First-principles data

Q: What does EAM (force field) give for a monoclinic TaAu5(100) slab (space group C2/m, #12) (11.9 Å thin film)?
A: The surface energy γ is 0.72 J/m².

Task: estimate the r²SCAN result for a neutral vacancy on the B sublattice (4-fold site) in hexagonal IrB3 (space group P63/mmc, #194) (Ir-rich environment, 32 atoms per supercell).
Answer: defect formation energy 0.40 eV

Task: estimate the SCAN+rVV10 result for a neutral P-on-Sb antisite (site 2 of 2) in triclinic ordered InP0.5Sb0.5 (space group P1, #1) (pure-element reservoirs, 36-atom supercell) (remark: doubtful: it includes the strain energy of another functional's geometry).
Answer: defect formation energy -0.05 eV

Q: What does r²SCAN give for C substituting for N (next to 1 In, 2 Sc and 3 Y) in Y3Sc3In2N8 (space group P2/m) (1 in 16)?
A: The calculated largest energy gap near the Fermi level is 0.764 eV and the calculated HOMO-LUMO gap is 0.000 eV.